Q: What does G0W0@ωB97X-D3(BJ)//ωB97X-D3(BJ) give for gaseous BCl2(OH) (name: dichloro(hydroxy)borane)?
A: The binding energy of occupied level 7 (counted from the highest, with levels of like energy grouped) is 15.9 eV and the binding energy of occupied level 8 (counted from the highest, with levels of like energy grouped) is 16.9 eV.

Task: estimate the G0W0@ωB97X-D3(BJ)//ωB97X-D3(BJ) result for gaseous ZrCl2I (name: dichloroiodozirconium) (remark: not checked against measurements).
Answer: binding energy of occupied level 7 (counted from the highest, with levels of like energy grouped) 13.5 eV, binding energy of occupied level 8 (counted from the highest, with levels of like energy grouped) 21.0 eV, binding energy of occupied level 9 (counted from the highest, with levels of like energy grouped) 24.7 eV, binding energy of occupied level 10 (counted from the highest, with levels of like energy grouped) 37.9 eV and binding energy of occupied level 11 (counted from the highest, with levels of like energy grouped) 38.6 eV

Q: What does G0W0@ωB97X-D3(BJ)//ωB97X-D3(BJ) give for gaseous OsS3 (name: osmium trisulfide) (remark: not checked against measurements)?
A: The binding energy of occupied level 7 (counted from the highest, with levels of like energy grouped) is 13.8 eV, the binding energy of occupied level 8 (counted from the highest, with levels of like energy grouped) is 21.6 eV and the binding energy of occupied level 9 (counted from the highest, with levels of like energy grouped) is 22.4 eV.

Task: estimate the G0W0@ωB97X-D3(BJ)//ωB97X-D3(BJ) result for gaseous Ru(Me-amd)(CO) (name: carbonyl(N,N'-dimethylacetamidinato)ruthenium) (remark: not checked against measurements).
Answer: binding energy of occupied level 7 (counted from the highest, with levels of like energy grouped) 8.6 eV, binding energy of occupied level 8 (counted from the highest, with levels of like energy grouped) 8.9 eV, binding energy of occupied level 9 (counted from the highest, with levels of like energy grouped) 10.2 eV, binding energy of occupied level 10 (counted from the highest, with levels of like energy grouped) 11.2 eV, binding energy of occupied level 11 (counted from the highest, with levels of like energy grouped) 11.8 eV and binding energy of occupied level 12 (counted from the highest, with levels of like energy grouped) 13.6 eV

Q: What does G0W0@ωB97X-D3(BJ)//ωB97X-D3(BJ) give for gaseous AsMe2(NHMe) (name: dimethyl(methylamino)arsine)?
A: The binding energy of occupied level 7 (counted from the highest, with levels of like energy grouped) is 15.1 eV, the binding energy of occupied level 8 (counted from the highest, with levels of like energy grouped) is 15.9 eV and the binding energy of occupied level 9 (counted from the highest, with levels of like energy grouped) is 18.1 eV.

Q: What does G0W0@ωB97X-D3(BJ)//ωB97X-D3(BJ) give for gaseous Ti(CH2tBu)Cl3 (name: trichloro(neopentyl)titanium) (remark: not checked against measurements)?
A: The binding energy of occupied level 7 (counted from the highest, with levels of like energy grouped) is 13.1 eV, the binding energy of occupied level 8 (counted from the highest, with levels of like energy grouped) is 13.4 eV, the binding energy of occupied level 9 (counted from the highest, with levels of like energy grouped) is 13.4 eV, the binding energy of occupied level 10 (counted from the highest, with levels of like energy grouped) is 14.2 eV, the binding energy of occupied level 11 (counted from the highest, with levels of like energy grouped) is 14.6 eV and the binding energy of occupied level 12 (counted from the highest, with levels of like energy grouped) is 15.4 eV.

Q: What does G0W0@ωB97X-D3(BJ)//ωB97X-D3(BJ) give for gaseous RuMe2 (name: dimethylruthenium) (remark: not checked against measurements)?
A: The binding energy of occupied level 7 (counted from the highest, with levels of like energy grouped) is 10.4 eV, the binding energy of occupied level 8 (counted from the highest, with levels of like energy grouped) is 10.7 eV, the binding energy of occupied level 9 (counted from the highest, with levels of like energy grouped) is 13.5 eV, the binding energy of occupied level 10 (counted from the highest, with levels of like energy grouped) is 13.8 eV and the binding energy of occupied level 11 (counted from the highest, with levels of like energy grouped) is 21.3 eV.

Q: What does G0W0@ωB97X-D3(BJ)//ωB97X-D3(BJ) give for gaseous Zn(OH) (name: hydroxozinc) (remark: not checked against measurements)?
A: The binding energy of occupied level 7 (counted from the highest, with levels of like energy grouped) is 17.8 eV and the binding energy of occupied level 8 (counted from the highest, with levels of like energy grouped) is 29.3 eV.

Task: estimate the G0W0@ωB97X-D3(BJ)//ωB97X-D3(BJ) result for gaseous Hf(NEt2) (name: (diethylamido)hafnium) (remark: not checked against measurements).
Answer: binding energy of occupied level 7 (counted from the highest, with levels of like energy grouped) 12.8 eV, binding energy of occupied level 8 (counted from the highest, with levels of like energy grouped) 13.2 eV, binding energy of occupied level 9 (counted from the highest, with levels of like energy grouped) 13.6 eV, binding energy of occupied level 10 (counted from the highest, with levels of like energy grouped) 14.4 eV, binding energy of occupied level 11 (counted from the highest, with levels of like energy grouped) 14.6 eV and binding energy of occupied level 12 (counted from the highest, with levels of like energy grouped) 16.3 eV

Task: estimate the G0W0@ωB97X-D3(BJ)//ωB97X-D3(BJ) result for gaseous WOI2 (name: diiodooxotungsten) (remark: not checked against measurements).
Answer: binding energy of occupied level 7 (counted from the highest, with levels of like energy grouped) 10.7 eV, binding energy of occupied level 8 (counted from the highest, with levels of like energy grouped) 11.2 eV, binding energy of occupied level 9 (counted from the highest, with levels of like energy grouped) 11.4 eV, binding energy of occupied level 10 (counted from the highest, with levels of like energy grouped) 12.3 eV, binding energy of occupied level 11 (counted from the highest, with levels of like energy grouped) 12.6 eV and binding energy of occupied level 12 (counted from the highest, with levels of like energy grouped) 13.8 eV

Task: estimate the G0W0@ωB97X-D3(BJ)//ωB97X-D3(BJ) result for gaseous PhEt (name: ethylbenzene).
Answer: binding energy of occupied level 7 (counted from the highest, with levels of like energy grouped) 13.6 eV, binding energy of occupied level 8 (counted from the highest, with levels of like energy grouped) 14.4 eV, binding energy of occupied level 9 (counted from the highest, with levels of like energy grouped) 14.8 eV, binding energy of occupied level 10 (counted from the highest, with levels of like energy grouped) 15.7 eV, binding energy of occupied level 11 (counted from the highest, with levels of like energy grouped) 17.0 eV and binding energy of occupied level 12 (counted from the highest, with levels of like energy grouped) 18.9 eV

Q: What does G0W0@ωB97X-D3(BJ)//ωB97X-D3(BJ) give for gaseous CoHCl2 (name: dichlorohydridocobalt) (remark: not checked against measurements)?
A: The binding energy of occupied level 7 (counted from the highest, with levels of like energy grouped) is 12.3 eV, the binding energy of occupied level 8 (counted from the highest, with levels of like energy grouped) is 12.6 eV, the binding energy of occupied level 9 (counted from the highest, with levels of like energy grouped) is 12.7 eV, the binding energy of occupied level 10 (counted from the highest, with levels of like energy grouped) is 12.8 eV, the binding energy of occupied level 11 (counted from the highest, with levels of like energy grouped) is 13.5 eV and the binding energy of occupied level 12 (counted from the highest, with levels of like energy grouped) is 14.0 eV.